DFT results

selenium replacing silicon at site 2 (surrounded by 1 Ge and 3 Si) in atomic layer 3 of sample 4 of an amorphous Ti0.33(Si,Ge)0.67 contact on Si0.5Ge0.5
functional: PET-MAD (a learned potential, unrelaxed)
impurity segregation energy from the bulk: -0.191 eV

In_Si at the a-Ti0.33Si0.67/Si contact (plane 3, site 1, 4 Si neighbours, sample 4)
functional: HSE06+SOC
impurity segregation energy from the bulk: -0.192 eV
ΔSBH for electrons: 0.449 eV

Cu Σ9(221) grain boundary with C at interstitial site 3 (2× supercell)
functional: LDA (SIESTA, on a learned potential's structure, single-ζ)
grain boundary specific resistivity: 0.3595 fΩ m²

C-on-Si substitution with 6 Ti and 2 Si neighbours in the film of the a-Ti0.50Si0.50-on-Si contact (site 5, sample 7)
functional: PET-MAD (a learned potential, unrelaxed)
impurity segregation energy from the bulk: 0.483 eV

B_Si at the a-Ti0.50Si0.50/Si contact (plane 3, site 1, 4 Si neighbours, sample 23)
functional: r2SCAN (VASP, relaxed)
impurity segregation energy from the bulk: -0.519 eV
ΔSBH for electrons: 0.402 eV
excess volume introduced by the dopant: -10.5 Å^3

O on Ir–Rh–Ir(111)
functional: the mean of r2SCAN and BEEF-vdW
energy of adsorption of oxygen at 1/4 ML surface coverage: -1.67 eV
differential O adsorption energy from 1/4 to 1/2 ML: -1.30 eV
adsorption energy of oxygen on increasing the coverage from 1/2 to 1 ML: -0.384 eV
work-function change Δφ at 1/4 monolayer: 0.19 eV
O–surface stretching frequency at 1/4 ML: 490 1/cm
energy of interchanging the first and second layers of the O-covered surface: -0.17 eV/atom

Σ17(410) grain boundary in Cu with substitutional S at the tight site
functional: r2SCAN meta-GGA
segregation energy per defect: -0.975 eV
GB energy: 0.387 J/m²
excess volume per unit area: 0.839 Å
grain boundary specific resistivity: 0.6338 fΩ m²

Sn for Si in the film (site 2, with 5 Ti and 2 Si as neighbours) at a contact of amorphous Ti0.50Si0.50 on Si, sample 4
functional: r2SCAN (VASP, relaxed, force limit: 0.01, spin orbit: False)
impurity segregation energy from the bulk: -0.569 eV
ΔSBH for electrons: 0.0218 eV
excess volume introduced by the dopant: 9.32 Å^3